Computed values

compound  space group  case  functional  remark  result
Al7N4P3  Cm  -  HSE06  -  theoretical max. energy gap near E_F 1.320 eV; theoretical gap between the highest occupied and lowest unoccupied levels 1.320 eV
wurtzite BN  -  indium substituting for boron, 1 in 36  PET-MAD-S 1.6 (machine-learned potential)  -  ΔE_sub 9.34 eV
EuCuSb  P6_3/mmc, hexagonal  -  r2SCAN  doubtful: the average over energy may be far from the value at the Fermi level itself, and can even change the other way  N(E) within ~0.4 eV of E_F 2.074 states/eV per atom; electron spin polarization in an energy window around E_F 97.65 %
TiAl3N4  I4/mmm  neutral Al vacancy (site 1 of 2), 40-atom cell, from the pure elements  PET-OMat-S (machine-learned potential)  -  formation energy 0.47 eV
Ba5Zn4Ga  P4/mmm, tetragonal  -  r2SCAN  -  N(E) within ~0.2 eV of E_F 0.703 states/eV per atom
monoclinic CaGe2O5  -  -  r2SCANh  -  theoretical max. energy gap near E_F 4.496 eV; theoretical gap between the highest occupied and lowest unoccupied levels 4.496 eV
Ba3Hg10In  C2/m  Ag substituting for Hg (10-fold site), 1 in 20  HSE06  -  N(E) within ~0.4 eV of E_F 0.443 states/eV per atom
(10-11) Ti2Pt3Zn2 surface  R-3m, rhombohedral  11.2 Å film  r2SCAN+SOC  -  surface energy γ 1.89 J m⁻²